potassium- and Ta-codoped perovskite BaTiO$_{3}$ (2 K for Ba, 2 Ta for Ti, 8 f.u.), solid solution modeled by a single SQS, zero applied stress, Cm space group, a ≤ b ≤ c in pseudocubic notation
functional: PBEsol on r2SCAN+rVV10 geometries
remark: this method missed its lab check
high-frequency dielectric constant along a: 5.77
ε$_{∞}$ along b: 5.77
clamped-ion dielectric constant in the c direction: 5.54

Dy/F co-substituted rutile TiO$_{2}$ (1 Ti-site Dy and 1 O-site F per 16 f.u.), space group Cm, lowest-energy configuration sampled, fully relaxed at zero pressure, a ≤ b in the parent rutile frame
functional: PBEsol
remark: the same calculation in PBEsol on the r2SCAN+rVV10 structure missed its lab check; the rutile cell can't hold a distortion that may lower it
high-frequency dielectric constant along a: 6.62
ε$_{∞}$ along b: 6.59
clamped-ion dielectric constant in the c direction: 7.89

perovskite BaTiO$_{3}$ with 1 Ba replaced by Na and 1 Ti by Nb in a supercell of 8 formula units, single SQS realization in space group R3m, no external stress, a ≤ b ≤ c in the pseudocubic frame
functional: LDA
remark: the same calculation in PBEsol on the r2SCAN+rVV10 structure missed its lab check
high-frequency dielectric constant along a: 6.14
ε$_{∞}$ along b: 6.14
clamped-ion dielectric constant in the c direction: 6.14

perovskite CaTiO$_{3}$ with 3 Ca replaced by Nd and 3 Ti by Al in a supercell of 8 formula units, one SQS supercell relaxed to zero stress, P1 symmetry, pseudocubic a ≤ b ≤ c
functional: PBEsol
remark: the same calculation in PBEsol on the r2SCAN+rVV10 structure missed its lab check
high-frequency dielectric constant along a: 5.40
ε$_{∞}$ along b: 5.46
clamped-ion dielectric constant in the c direction: 5.31

RP Ca$_{4}$Hf$_{3}$O$_{10}$, 0% biaxially strained (001) film, P21/c structure, axes as in the high-symmetry RP parent cell, a ≤ b
functional: PBEsol
remark: the same calculation in PBEsol on the r2SCAN+rVV10 structure missed its lab check; the Ruddlesden-Popper cell can't hold tilts that may lower it
high-frequency dielectric constant along a: 4.27
ε$_{∞}$ along b: 4.27
clamped-ion dielectric constant in the c direction: 4.21

Ba-doped rock-salt SrO (8 Ba replacing Sr in 16 formula units), one SQS supercell relaxed to zero stress, P1 symmetry, pseudocubic a ≤ b ≤ c
functional: LDA
remark: the same calculation in PBEsol on the r2SCAN+rVV10 structure missed its lab check
high-frequency dielectric constant along a: 4.12
ε$_{∞}$ along b: 4.12
clamped-ion dielectric constant in the c direction: 4.12

Zn-doped rutile TiO$_{2}$ (1 Zn on Ti sites and 1 on interstitial sites per 8 f.u.), lowest-energy configuration found, relaxed to zero stress, space group P1, parent rutile axes with a ≤ b
functional: PBEsol on r2SCAN+rVV10 geometries
remark: this method missed its lab check; functionals give different forms of the rutile cell
high-frequency dielectric constant along a: 6.60
ε$_{∞}$ along b: 6.62
clamped-ion dielectric constant in the c direction: 7.54

perovskite SrZrO$_{3}$ with 1 V_Sr + 1 V_O per 8 f.u., most stable of the arrangements considered, mechanically free, symmetry Pm, pseudocubic a, b, c from shortest to longest
functional: LDA
remark: the same calculation in PBEsol on the r2SCAN+rVV10 structure missed its lab check
high-frequency dielectric constant along a: 4.53
ε$_{∞}$ along b: 4.58
clamped-ion dielectric constant in the c direction: 4.40

perovskite BaTiO$_{3}$ with 1 Ba replaced by Nd and 1 Ti by Al in a supercell of 8 formula units, single SQS realization in space group R3m, no external stress, a ≤ b ≤ c in the pseudocubic frame
functional: LDA
remark: the same calculation in PBEsol on the r2SCAN+rVV10 structure missed its lab check
high-frequency dielectric constant along a: 6.16
ε$_{∞}$ along b: 6.16
clamped-ion dielectric constant in the c direction: 6.16

perovskite SrTiO$_{3}$ with 1 Sr replaced by Nd and 1 Ti by Al in a supercell of 8 formula units, one SQS supercell relaxed to zero stress, P1 symmetry, pseudocubic a ≤ b ≤ c
functional: LDA
remark: the same calculation in PBEsol on the r2SCAN+rVV10 structure missed its lab check
high-frequency dielectric constant along a: 5.93
ε$_{∞}$ along b: 5.98
clamped-ion dielectric constant in the c direction: 5.99